Relaxed structures from a DFT study of interstitial H near the interface of HfO2 on Ge(001)

They can include metastable forms and reference structures, such as a clean host or a free molecule. Learned potentials proposed many of the starting structures, and made any amorphous part.

A periodic cell (Ge88H5Hf37O86, charge +1), relaxed in r2SCAN:
216
Lattice="11.3521 0 0 0 11.3521 0 -0.0988 -0.4446 27.7928" pbc="T T T"
Ge 11.072 8.855 0.375
Ge 0.411 2.491 0.467
Ge 8.187 5.547 0.505
Ge 5.883 7.982 0.477
Ge 8.741 0.043 0.638
Ge 2.709 0.069 0.583
Ge 5.153 3.269 0.645
Ge 3.343 5.04 0.648
Ge 9.841 7.07 1.622
Ge 7.096 9.83 1.69
Ge 4.234 1.412 1.915
Ge 1.501 4.124 1.939
Ge 4.232 6.93 1.935
Ge 1.308 9.932 1.919
Ge 10.106 1.441 2.027
Ge 6.969 4.131 2.031
Ge 11.288 5.636 3.106
Ge 2.779 8.445 3.226
Ge 8.507 8.448 3.211
Ge 5.692 11.265 3.173
Ge 8.523 2.776 3.342
Ge 2.811 2.703 3.437
Ge 5.663 5.629 3.445
Ge 0.018 11.291 3.469
Ge 1.335 7.009 4.608
Ge 4.233 9.899 4.631
Ge 7.099 1.285 4.683
Ge 9.932 4.26 4.696
Ge 7.114 7.073 4.741
Ge 9.883 9.83 4.734
Ge 4.247 4.16 4.786
Ge 1.423 1.342 4.877
Ge 8.488 -0.093 6.146
Ge 5.686 2.712 6.135
Ge 2.718 5.571 6.053
Ge 11.325 8.407 6.108
Ge 5.69 8.538 6.082
Ge 2.868 -0.099 6.192
Ge 11.323 2.811 6.173
Ge 8.529 5.659 6.159
Ge 3.978 7.258 7.294
Ge 7.168 4.106 7.522
Ge 1.381 9.831 7.542
Ge 4.298 1.322 7.602
Ge 9.913 1.333 7.562
Ge 1.405 4.208 7.603
Ge 9.951 7.029 7.605
Ge 7.092 9.878 7.6
H 4.929 6.211 8.151
Ge -0.02 -0.103 8.957
Ge 5.698 -0.083 9.034
Ge 8.551 2.749 9.012
Ge 2.853 2.759 8.975
Ge -0.006 5.603 9.024
Ge 2.744 8.451 9.029
Ge 8.548 8.479 9.004
Ge 5.885 5.342 9.199
Ge 1.412 1.313 10.339
Ge 7.127 1.343 10.431
Ge 9.981 4.159 10.443
Ge 7.134 7.049 10.396
Ge 4.244 9.828 10.383
Ge 4.209 4.134 10.514
Ge 1.358 7.014 10.488
Ge 9.963 9.876 10.496
Ge 2.81 -0.095 11.755
Ge 0.044 2.671 11.828
Ge 8.572 5.654 11.79
Ge 5.621 8.373 11.782
Ge 8.589 0.013 11.895
Ge 5.701 2.714 11.868
Ge 2.739 5.57 11.901
Ge 0.008 8.454 11.991
Ge 7.06 9.897 13.079
Ge 4.16 1.333 13.193
Ge 7.296 4.078 13.151
Ge 1.325 4.13 13.322
Ge 4.195 6.961 13.258
Ge 1.49 9.924 13.345
Ge 10.055 1.336 13.429
Ge 9.921 6.991 13.399
Ge 5.899 5.62 14.309
Ge 5.515 -0.199 14.456
Ge 9.129 3.277 14.628
Ge 10.827 5.077 14.584
Ge 8.188 8.343 14.554
Ge 3.184 8.725 14.638
Ge 2.627 2.537 14.688
O 6.759 7.207 14.695
Ge 0.274 0.077 14.915
O 4.389 9.979 15.239
O 1.482 1.342 15.528
H 6.334 0.462 15.577
O 5.832 5.18 16.016
H 11.282 5.312 16.014
O 3.561 2.862 16.099
O 2.559 8.456 16.225
O 8.707 2.989 16.324
O 2.982 5.635 16.348
O 7.976 8.801 16.251
O 10.872 10.787 16.331
O 8.445 5.916 16.662
Hf 6.551 7.1 16.861
O -0.015 7.906 17.016
O 4.927 8.048 17.185
O 4.298 0.53 17.328
Hf 1.806 6.897 17.429
O 8.055 0.488 17.485
O 5.761 3.014 17.505
Hf 7.471 4.162 17.474
Hf 3.963 4.399 17.54
O 2.054 10.638 17.534
Hf 3.995 9.796 17.573
Hf 2.398 1.295 17.739
O 0.231 5.637 17.914
Hf 6.18 1.089 17.961
Hf 0.223 9.704 18.046
O 2.175 3.325 18.081
Hf 9.799 6.711 18.191
Hf 8.143 9.812 18.155
O 6.078 10.264 18.184
O 5.808 5.611 18.358
Hf 9.707 1.545 18.505
O 7.575 7.696 18.52
O 0.471 1.2 18.575
O 9.83 8.612 18.838
O 9.833 10.89 18.841
O 2.777 5.669 18.885
O 1.846 8.327 18.893
O 8.009 2.7 18.977
O 10.432 3.471 18.962
O 8.291 5.245 18.966
Hf 0.882 4.259 19.281
O 3.931 9.883 19.582
O 2.857 1.114 19.756
O 5.729 0.957 19.859
O 4.22 3.752 19.854
Hf 6.751 6.428 19.934
O 0.565 10.214 20.063
O 7.725 10.174 20.126
O 10.205 6.132 20.17
Hf 9.042 4.02 20.465
O 5.936 8.153 20.508
O 10.057 1.372 20.603
Hf 5.725 10.232 20.587
Hf 0.965 0.856 20.676
O 1.239 2.876 20.815
Hf 3.382 5.429 20.842
Hf 2.396 9.098 20.756
Hf 4.409 2.082 20.889
O 1.224 5.445 21.002
Hf 9.558 10.39 20.954
O 7.825 5.429 21.336
O 3.326 7.354 21.326
O 5.345 5.774 21.472
O 10.438 3.926 21.907
Hf 10.962 6.749 21.924
O 9.524 8.574 21.896
O 4.155 9.545 22.046
O 2.001 10.843 21.992
O 8.044 3.01 22.053
O 0.883 8.322 22.134
O 5.416 0.322 22.22
O 8.353 0.138 22.347
O 10.888 -0.138 22.36
Hf 5.143 7.757 22.4
O 3.2 1.752 22.473
O 5.327 3.141 22.483
O 3.028 4.398 22.532
Hf 1.001 3.897 22.616
Hf 9.655 1.839 22.728
O 6.732 9.221 22.711
Hf 6.754 4.49 22.766
Hf 3.637 -0.119 23.295
O 9.524 6.443 23.346
O 0.349 2.046 23.365
O 6.758 6.699 23.373
O 0.625 5.73 23.518
Hf 0.59 9.878 23.451
Hf 8.369 8.207 23.634
Hf 6.799 -0.178 23.729
Hf 3.85 3.205 23.965
O 4.583 7.484 24.328
O 2.423 9.882 24.311
O 9.562 3.408 24.418
O 10.316 9.063 24.432
O 9.253 0.985 24.599
O 4.994 10.428 24.619
O 6.69 1.639 24.728
O 1.858 3.697 24.656
O 7.392 4.531 24.727
O 4.896 4.725 24.758
O 3.099 1.401 24.916
O 7.956 9.885 24.884
O 0.272 -0.131 25.127
Hf 9.382 5.389 25.05
Hf 1.124 1.73 25.215
Hf 6.078 6.307 25.283
Hf 1.445 5.743 25.426
O 8.123 6.996 25.463
Hf 3.677 8.883 25.547
Hf 8.231 2.469 25.605
Hf 9.697 10.642 25.572
O 2.17 7.54 25.689
O 11.003 5.749 26.165
O 11.189 2.483 26.641
O 5.241 7.824 26.637
O 8.633 4.12 26.949
O 2.618 4.961 26.888
H 0.3 8.07 26.851
O 8.486 0.605 26.976
H 5.533 2.431 27.026
O 3.402 9.946 27.247
O 1.567 0.887 27.578
O 6.689 6.061 27.608
O 9.848 9.791 27.572

A periodic cell (Ge88H5Hf37O86, net moment 1 μB), relaxed in r2SCAN:
216
Lattice="11.3521 0 0 0 11.3521 0 -0.0988 -0.4446 27.7928" pbc="T T T"
Ge 11.08 8.858 0.396
Ge 0.427 2.495 0.479
Ge 8.197 5.547 0.515
Ge 5.893 7.976 0.486
Ge 8.75 0.045 0.647
Ge 2.72 0.075 0.593
Ge 5.167 3.267 0.661
Ge 3.36 5.043 0.659
Ge 9.852 7.071 1.641
Ge 7.104 9.827 1.696
Ge 4.245 1.411 1.936
Ge 1.323 9.935 1.933
Ge 10.12 1.443 2.034
Ge 1.52 4.127 1.952
Ge 6.981 4.134 2.047
Ge 4.246 6.93 1.956
Ge 11.32 5.646 3.123
Ge 2.789 8.445 3.25
Ge 8.512 8.45 3.225
Ge 5.695 11.245 3.188
Ge 8.536 2.773 3.353
Ge 2.83 2.715 3.461
Ge 5.676 5.628 3.47
Ge 0.031 11.295 3.481
Ge 1.373 6.996 4.646
Ge 7.111 1.268 4.681
Ge 9.96 4.257 4.694
Ge 9.898 9.828 4.745
Ge 4.251 9.878 4.667
Ge 4.259 4.168 4.83
Ge 7.121 7.086 4.764
Ge 1.439 1.344 4.891
Ge 5.733 2.712 6.138
Ge 2.79 5.626 6.129
Ge 8.563 5.666 6.146
Ge -0.007 8.407 6.114
Ge 5.67 8.499 6.139
Ge 2.885 -0.094 6.21
Ge 8.498 -0.096 6.152
Ge -0.01 2.819 6.187
Ge 7.192 4.15 7.513
Ge 4.18 7.103 7.518
Ge 4.31 1.347 7.615
Ge 9.909 1.348 7.564
Ge 1.431 4.219 7.609
Ge 9.958 7.041 7.611
Ge 1.399 9.825 7.552
Ge 7.095 9.873 7.597
H 4.576 4.407 7.807
Ge 5.45 5.412 8.783
Ge 11.316 -0.117 8.95
Ge 5.694 -0.088 9.033
Ge 2.847 2.765 9.015
Ge 8.541 2.774 9.01
Ge -0.001 5.605 9.025
Ge 2.775 8.433 9.007
Ge 8.508 8.448 9.014
Ge 1.39 1.298 10.334
Ge 7.03 6.95 10.285
Ge 7.112 1.359 10.421
Ge 9.979 4.16 10.444
Ge 4.223 9.831 10.384
Ge 4.201 4.178 10.528
Ge 1.365 7.028 10.48
Ge 9.938 9.865 10.483
Ge 8.509 5.641 11.734
Ge 5.605 8.339 11.735
Ge 2.79 -0.097 11.758
Ge 0.032 2.663 11.828
Ge 8.566 0.011 11.88
Ge 5.685 2.737 11.857
Ge 2.713 5.567 11.915
Ge -0.011 8.45 11.973
Ge 7.036 9.875 13.046
Ge 4.15 1.343 13.179
Ge 7.282 4.074 13.153
Ge 4.182 6.962 13.248
Ge 1.304 4.128 13.329
Ge 9.876 6.981 13.344
Ge 1.47 9.911 13.342
Ge 10.034 1.329 13.426
Ge 5.882 5.619 14.307
Ge 5.498 -0.211 14.43
Ge 8.171 8.342 14.539
Ge 9.113 3.269 14.627
Ge 10.791 5.081 14.556
Ge 3.172 8.719 14.633
Ge 2.615 2.532 14.687
O 6.745 7.204 14.704
Ge 0.257 0.069 14.908
O 4.373 9.978 15.239
O 1.47 1.33 15.528
H 6.327 0.438 15.555
O 5.822 5.179 16.021
H 11.239 5.356 15.979
O 3.529 2.838 16.124
O 2.561 8.449 16.23
O 7.973 8.796 16.246
O 8.709 2.985 16.336
O 10.866 10.782 16.336
O 2.975 5.623 16.354
O 8.437 5.91 16.671
Hf 6.549 7.096 16.859
O -0.017 7.902 17.02
O 4.924 8.04 17.2
O 4.297 0.521 17.326
Hf 1.805 6.893 17.43
O 8.052 0.483 17.481
O 5.758 3.007 17.502
Hf 7.47 4.159 17.477
Hf 3.959 4.393 17.545
O 2.052 10.637 17.537
Hf 3.988 9.789 17.566
Hf 2.397 1.301 17.716
O 0.23 5.636 17.921
Hf 6.176 1.08 17.951
Hf 0.221 9.702 18.042
O 2.171 3.324 18.102
Hf 8.144 9.807 18.149
Hf 9.798 6.708 18.194
O 6.078 10.257 18.187
O 5.81 5.603 18.366
Hf 9.704 1.545 18.497
O 7.578 7.691 18.522
O 0.47 1.2 18.57
O 9.829 8.61 18.838
O 9.831 10.89 18.838
O 2.78 5.67 18.89
O 1.846 8.323 18.895
O 8.008 2.695 18.983
O 10.43 3.467 18.968
O 8.294 5.238 18.973
Hf 0.876 4.261 19.29
O 3.93 9.88 19.579
O 2.859 1.116 19.746
O 5.729 0.955 19.852
O 4.224 3.752 19.855
Hf 6.755 6.423 19.936
O 0.558 10.21 20.063
O 7.729 10.173 20.125
O 10.207 6.134 20.176
Hf 9.038 4.009 20.472
O 5.941 8.15 20.509
O 10.057 1.367 20.6
Hf 5.727 10.229 20.579
Hf 0.971 0.854 20.659
O 1.237 2.872 20.823
Hf 3.384 5.429 20.844
Hf 2.399 9.095 20.754
Hf 4.41 2.078 20.882
O 1.226 5.445 21.009
Hf 9.564 10.393 20.951
O 7.823 5.42 21.341
O 3.328 7.353 21.331
O 5.346 5.774 21.478
O 10.441 3.917 21.911
Hf 10.968 6.748 21.93
O 9.531 8.576 21.897
O 4.162 9.543 22.042
O 2.008 10.841 21.985
O 8.048 3.005 22.065
O 0.888 8.322 22.137
O 5.424 0.318 22.215
O 10.895 -0.131 22.361
O 8.361 0.136 22.35
Hf 5.15 7.756 22.403
O 3.207 1.747 22.47
O 5.332 3.135 22.477
O 3.03 4.39 22.529
Hf 1.004 3.893 22.625
Hf 9.665 1.835 22.734
O 6.74 9.218 22.714
Hf 6.754 4.488 22.777
Hf 3.644 -0.123 23.291
O 0.353 2.05 23.386
O 9.532 6.442 23.35
O 6.767 6.699 23.375
O 0.633 5.725 23.524
Hf 0.595 9.882 23.451
Hf 8.377 8.208 23.636
Hf 6.806 -0.18 23.728
Hf 3.858 3.2 23.961
O 4.595 7.487 24.331
O 2.431 9.879 24.306
O 9.567 3.409 24.425
O 10.325 9.065 24.433
O 9.268 0.984 24.605
O 5.002 10.428 24.616
O 6.704 1.638 24.728
O 1.873 3.695 24.663
O 7.399 4.535 24.735
O 4.913 4.726 24.732
O 3.113 1.397 24.914
O 7.964 9.887 24.885
O 0.283 -0.133 25.132
Hf 9.388 5.387 25.06
Hf 1.139 1.726 25.232
Hf 6.089 6.309 25.289
Hf 1.457 5.738 25.436
O 8.13 7.001 25.463
Hf 8.244 2.464 25.616
Hf 3.684 8.884 25.555
Hf 9.706 10.64 25.58
O 2.181 7.537 25.685
O 11.012 5.746 26.168
O 11.205 2.488 26.648
O 5.243 7.82 26.644
O 2.637 4.965 26.894
H 0.299 8.069 26.868
O 8.498 0.608 26.978
H 5.548 2.433 27.041
O 8.643 4.122 26.952
O 3.403 9.958 27.24
O 1.582 0.893 27.575
O 6.701 6.06 27.604
O 9.857 9.794 27.575

A periodic cell (Ge88H5Hf37O86, net moment 1 μB), relaxed in r2SCAN:
216
Lattice="11.3521 0 0 0 11.3521 0 -0.0988 -0.4446 27.7928" pbc="T T T"
Ge 11.087 8.849 0.373
Ge 0.423 2.481 0.477
Ge 8.197 5.541 0.51
Ge 5.888 7.972 0.483
Ge 8.749 0.036 0.64
Ge 2.716 0.062 0.597
Ge 5.168 3.24 0.644
Ge 3.358 5.017 0.646
Ge 9.871 7.057 1.621
Ge 7.095 9.836 1.681
Ge 4.244 1.392 1.94
Ge 1.517 4.111 1.948
Ge 4.225 6.917 1.929
Ge 1.316 9.919 1.932
Ge 10.117 1.426 2.033
Ge 6.977 4.116 2.028
Ge 11.32 5.625 3.131
Ge 8.531 8.462 3.177
Ge 5.682 11.214 3.213
Ge 8.535 2.765 3.346
Ge 2.797 8.436 3.251
Ge 5.656 5.612 3.434
Ge 2.826 2.694 3.456
Ge 0.028 11.276 3.483
Ge 1.369 6.996 4.644
Ge 7.098 1.279 4.678
Ge 9.973 4.221 4.703
Ge 7.172 7.042 4.66
Ge 4.301 9.787 4.707
Ge 9.889 9.818 4.746
Ge 4.246 4.158 4.811
Ge 1.462 1.299 4.889
Ge 8.496 -0.077 6.143
Ge 5.7 2.715 6.142
Ge 2.764 5.591 6.118
Ge 8.545 5.626 6.129
Ge -0.021 8.394 6.122
Ge 0.001 2.778 6.189
Ge 2.91 11.199 6.216
Ge 5.966 8.156 6.492
H 6.891 7.164 7.367
Ge 7.082 4.2 7.535
Ge 4.282 1.343 7.607
Ge 9.89 1.359 7.573
Ge 1.401 4.212 7.606
Ge 4.11 6.983 7.604
Ge 9.911 7.041 7.603
Ge 1.38 9.821 7.559
Ge 7.131 9.956 7.656
Ge 11.315 -0.096 8.965
Ge 2.843 2.78 8.998
Ge 8.491 2.805 8.994
Ge -0.026 5.617 9.021
Ge 5.594 5.57 8.974
Ge 2.741 8.415 9.026
Ge 5.676 -0.05 9.055
Ge 8.54 8.506 9.053
Ge 1.397 1.323 10.335
Ge 7.052 7.018 10.326
Ge 7.115 1.373 10.439
Ge 9.954 4.171 10.432
Ge 4.22 9.824 10.378
Ge 4.241 4.18 10.479
Ge 1.34 7.023 10.499
Ge 9.974 9.876 10.522
Ge 2.795 -0.087 11.751
Ge 0.025 2.683 11.823
Ge 8.516 5.667 11.751
Ge 5.62 8.377 11.768
Ge 8.58 0.025 11.892
Ge 5.68 2.745 11.864
Ge 2.731 5.558 11.884
Ge 0.004 8.459 12.012
Ge 7.042 9.91 13.071
Ge 4.147 1.347 13.184
Ge 7.278 4.093 13.152
Ge 4.177 6.97 13.236
Ge 1.311 4.143 13.317
Ge 10.037 1.348 13.426
Ge 9.878 6.994 13.364
Ge 1.487 9.932 13.353
Ge 5.877 5.634 14.308
Ge 5.5 -0.188 14.45
Ge 8.168 8.354 14.546
Ge 9.116 3.289 14.626
Ge 10.804 5.095 14.559
Ge 3.182 8.729 14.635
Ge 2.612 2.543 14.684
O 6.738 7.22 14.708
Ge 0.259 0.085 14.911
O 4.396 9.974 15.251
O 1.47 1.345 15.534
H 6.314 0.48 15.574
O 5.816 5.19 16.022
H 11.252 5.353 15.985
O 3.537 2.851 16.113
O 2.565 8.455 16.229
O 8.709 2.995 16.331
O 7.971 8.802 16.255
O 10.865 10.794 16.337
O 2.972 5.63 16.35
O 8.434 5.917 16.67
Hf 6.547 7.103 16.863
O -0.016 7.911 17.02
O 4.918 8.037 17.218
O 4.295 0.527 17.33
Hf 1.806 6.899 17.428
O 8.053 0.488 17.483
O 5.76 3.012 17.5
Hf 7.47 4.165 17.475
Hf 3.961 4.4 17.538
O 2.052 10.641 17.533
Hf 3.987 9.791 17.569
Hf 2.397 1.303 17.718
O 0.23 5.644 17.922
Hf 6.176 1.086 17.952
Hf 0.221 9.709 18.04
O 2.173 3.328 18.094
Hf 9.797 6.714 18.194
Hf 8.143 9.813 18.151
O 6.078 10.262 18.186
O 5.813 5.604 18.367
Hf 9.705 1.548 18.497
O 7.58 7.695 18.525
O 0.471 1.202 18.571
O 9.83 8.616 18.842
O 9.832 10.894 18.838
O 2.781 5.673 18.886
O 1.851 8.33 18.892
O 8.009 2.7 18.981
O 10.432 3.471 18.965
O 8.297 5.242 18.971
Hf 0.878 4.264 19.285
O 3.931 9.888 19.582
O 2.858 1.118 19.748
O 5.73 0.958 19.853
O 4.223 3.753 19.853
Hf 6.756 6.426 19.936
O 0.56 10.213 20.062
O 7.728 10.175 20.126
O 10.207 6.138 20.174
Hf 9.04 4.012 20.468
O 5.94 8.152 20.508
O 10.057 1.372 20.6
Hf 5.727 10.231 20.581
Hf 0.97 0.857 20.662
O 1.238 2.876 20.818
Hf 3.385 5.43 20.841
Hf 2.4 9.098 20.753
Hf 4.409 2.08 20.882
Hf 9.565 10.39 20.948
O 1.227 5.446 21.005
O 7.825 5.422 21.339
O 3.329 7.354 21.327
O 5.346 5.774 21.475
O 10.44 3.922 21.909
Hf 10.968 6.748 21.927
O 9.529 8.574 21.895
O 4.162 9.543 22.043
O 2.007 10.842 21.987
O 8.047 3.005 22.06
O 0.888 8.321 22.133
O 5.423 0.318 22.216
O 8.359 0.136 22.348
O 10.893 -0.135 22.358
Hf 5.149 7.756 22.401
O 3.206 1.747 22.47
O 5.331 3.135 22.478
O 3.031 4.391 22.526
Hf 1.004 3.893 22.619
Hf 9.663 1.835 22.73
O 6.739 9.219 22.712
Hf 6.754 4.487 22.773
Hf 3.644 -0.124 23.293
O 9.531 6.441 23.347
O 0.352 2.046 23.375
O 6.766 6.699 23.372
Hf 0.596 9.88 23.448
O 0.634 5.726 23.521
Hf 8.376 8.205 23.633
Hf 6.806 -0.181 23.726
Hf 3.855 3.2 23.96
O 4.594 7.484 24.328
O 2.432 9.873 24.305
O 9.566 3.406 24.421
O 10.326 9.06 24.428
O 9.271 0.981 24.601
O 5.001 10.427 24.617
O 6.707 1.635 24.727
O 1.867 3.691 24.654
O 7.397 4.535 24.729
O 4.908 4.725 24.737
O 3.109 1.396 24.914
O 7.965 9.885 24.882
O 0.284 -0.137 25.127
Hf 9.385 5.384 25.055
Hf 1.134 1.724 25.225
Hf 6.089 6.307 25.285
Hf 1.454 5.732 25.433
O 8.131 6.999 25.46
Hf 8.248 2.457 25.615
Hf 3.684 8.879 25.554
Hf 9.708 10.636 25.575
O 2.187 7.527 25.689
O 11.009 5.743 26.164
O 11.199 2.474 26.646
O 5.247 7.818 26.638
H 0.31 8.081 26.842
O 8.642 4.118 26.944
O 2.62 4.935 26.886
O 8.502 0.605 26.974
H 5.542 2.397 27.024
O 3.399 9.946 27.242
O 1.579 0.88 27.577
O 6.703 6.058 27.601
O 9.853 9.782 27.565

A periodic cell (Ge88H5Hf37O86, net moment 1 μB), relaxed in r2SCAN:
216
Lattice="11.3521 0 0 0 11.3521 0 -0.0988 -0.4446 27.7928" pbc="T T T"
Ge 11.09 8.86 0.385
Ge 0.404 2.497 0.472
Ge 8.191 5.551 0.513
Ge 5.883 7.983 0.484
Ge 8.743 0.044 0.647
Ge 2.706 0.072 0.582
Ge 5.155 3.279 0.658
Ge 3.338 5.044 0.667
Ge 9.867 7.068 1.617
Ge 7.103 9.83 1.698
Ge 4.245 1.397 1.902
Ge 4.233 6.935 1.947
Ge 1.315 9.94 1.939
Ge 10.103 1.446 2.038
Ge 1.496 4.117 1.951
Ge 6.964 4.149 2.05
Ge 11.298 5.638 3.132
Ge 8.532 8.443 3.194
Ge 5.693 11.262 3.19
Ge 2.784 8.448 3.253
Ge 2.813 2.672 3.421
Ge 8.518 2.785 3.356
Ge 0.015 -0.056 3.485
Ge 5.654 5.644 3.475
Ge 1.337 7.016 4.643
Ge 7.089 1.302 4.702
Ge 9.919 4.271 4.717
Ge 7.126 7.121 4.734
Ge 9.877 9.835 4.738
Ge 4.234 9.908 4.66
Ge 4.199 4.15 4.775
Ge 1.42 1.346 4.888
Ge 5.68 2.748 6.147
Ge 2.708 5.573 6.083
Ge 11.317 8.416 6.122
Ge 5.701 8.567 6.101
Ge 2.86 -0.096 6.21
Ge 8.488 -0.083 6.153
Ge 11.319 2.818 6.184
Ge 8.492 5.66 6.175
H 5.49 5.79 6.359
Ge 4.524 6.74 7.244
Ge 4.301 1.334 7.605
Ge 9.926 1.324 7.567
Ge 1.397 4.211 7.615
Ge 7.112 4.158 7.583
Ge 9.939 7.025 7.608
Ge 1.439 9.766 7.555
Ge 7.097 9.892 7.61
Ge 2.855 8.317 8.947
Ge 0.008 -0.137 8.958
Ge 5.69 -0.084 9.046
Ge 2.861 2.776 8.989
Ge 8.539 2.754 9.004
Ge -0.008 5.612 9.04
Ge 8.527 8.464 9.018
Ge 5.689 5.536 9.06
Ge 1.413 1.314 10.327
Ge 4.216 9.793 10.349
Ge 7.121 1.352 10.428
Ge 9.968 4.159 10.439
Ge 7.089 7.02 10.381
Ge 4.227 4.19 10.492
Ge 1.382 7.044 10.467
Ge 9.956 9.868 10.487
Ge 2.8 -0.1 11.744
Ge 0.041 2.673 11.825
Ge 8.547 5.652 11.782
Ge 5.628 8.392 11.776
Ge 8.581 0.014 11.891
Ge 5.69 2.739 11.851
Ge 2.723 5.57 11.895
Ge 0.002 8.455 11.986
Ge 7.056 9.904 13.086
Ge 4.161 1.337 13.172
Ge 7.285 4.077 13.157
Ge 4.191 6.97 13.236
Ge 1.324 4.132 13.32
Ge 1.483 9.922 13.335
Ge 10.047 1.338 13.419
Ge 9.911 6.984 13.381
Ge 5.887 5.627 14.308
Ge 5.508 -0.189 14.454
Ge 9.124 3.276 14.63
Ge 10.822 5.077 14.573
Ge 8.187 8.344 14.553
Ge 3.183 8.724 14.634
Ge 2.625 2.533 14.684
O 6.758 7.206 14.707
Ge 0.266 0.078 14.909
O 4.386 9.983 15.244
O 1.479 1.335 15.529
H 6.313 0.479 15.583
O 5.825 5.183 16.022
H 11.27 5.315 16.003
O 3.544 2.842 16.116
O 2.566 8.452 16.228
O 8.719 2.985 16.337
O 7.981 8.793 16.259
O 10.874 10.783 16.333
O 2.979 5.625 16.354
O 8.443 5.91 16.672
Hf 6.553 7.096 16.863
O -0.013 7.903 17.021
O 4.928 8.04 17.202
O 4.299 0.523 17.334
Hf 1.809 6.894 17.43
O 8.056 0.483 17.485
O 5.764 3.008 17.502
Hf 7.476 4.159 17.476
Hf 3.965 4.395 17.543
O 2.055 10.637 17.536
Hf 3.992 9.79 17.569
Hf 2.401 1.299 17.723
O 0.234 5.639 17.928
Hf 6.18 1.083 17.957
Hf 0.225 9.702 18.042
O 2.177 3.324 18.095
Hf 9.801 6.709 18.197
Hf 8.146 9.808 18.154
O 6.082 10.258 18.188
O 5.812 5.603 18.366
Hf 9.708 1.545 18.499
O 7.581 7.689 18.526
O 0.473 1.201 18.571
O 9.833 8.611 18.842
O 9.835 10.89 18.839
O 2.784 5.668 18.889
O 1.853 8.325 18.893
O 8.011 2.695 18.982
O 10.434 3.468 18.967
O 8.295 5.237 18.972
Hf 0.881 4.257 19.288
O 3.933 9.882 19.582
O 2.86 1.115 19.751
O 5.732 0.955 19.857
O 4.225 3.749 19.858
Hf 6.756 6.422 19.937
O 0.565 10.21 20.061
O 7.729 10.172 20.128
O 10.206 6.133 20.177
Hf 9.041 4.01 20.47
O 5.941 8.15 20.509
O 10.058 1.368 20.601
Hf 5.728 10.229 20.583
Hf 0.971 0.853 20.663
O 1.238 2.871 20.822
Hf 3.385 5.426 20.845
Hf 2.401 9.095 20.755
Hf 4.412 2.077 20.889
O 1.227 5.442 21.006
Hf 9.564 10.391 20.953
O 7.827 5.422 21.34
O 3.33 7.351 21.328
O 5.348 5.771 21.477
O 10.44 3.917 21.911
Hf 10.968 6.745 21.93
O 9.53 8.575 21.899
O 4.162 9.542 22.044
O 2.007 10.84 21.986
O 8.046 3.004 22.058
O 0.888 8.319 22.134
O 5.421 0.319 22.218
O 10.895 -0.135 22.359
O 8.359 0.135 22.351
Hf 5.15 7.754 22.402
O 3.203 1.748 22.473
O 5.33 3.136 22.486
O 3.03 4.392 22.533
Hf 1.004 3.89 22.623
Hf 9.661 1.835 22.735
O 6.738 9.218 22.713
Hf 6.756 4.487 22.774
Hf 3.642 -0.123 23.294
O 0.349 2.046 23.383
O 9.529 6.44 23.35
O 6.764 6.698 23.374
O 0.631 5.722 23.521
Hf 0.593 9.877 23.45
Hf 8.374 8.205 23.637
Hf 6.804 -0.183 23.731
Hf 3.853 3.201 23.968
O 4.59 7.479 24.326
O 2.429 9.875 24.301
O 9.556 3.405 24.421
O 10.323 9.06 24.432
O 9.27 0.978 24.604
O 5 10.426 24.616
O 6.707 1.633 24.732
O 1.865 3.691 24.663
O 7.389 4.538 24.73
O 4.897 4.724 24.756
O 3.108 1.395 24.916
O 7.963 9.884 24.886
O 0.282 -0.14 25.129
Hf 9.378 5.384 25.059
Hf 1.131 1.721 25.232
Hf 6.083 6.307 25.289
Hf 1.448 5.733 25.436
O 8.127 7 25.462
Hf 3.677 8.876 25.549
Hf 8.247 2.454 25.621
Hf 9.706 10.635 25.581
O 2.177 7.53 25.676
O 11.002 5.745 26.164
O 11.178 2.476 26.637
O 5.241 7.825 26.639
O 8.631 4.121 26.949
O 2.61 4.958 26.901
H 0.318 8.094 26.855
O 8.497 0.605 26.976
H 5.54 2.461 27.036
O 3.372 9.944 27.228
O 1.566 0.896 27.572
O 6.694 6.066 27.603
O 9.856 9.794 27.576
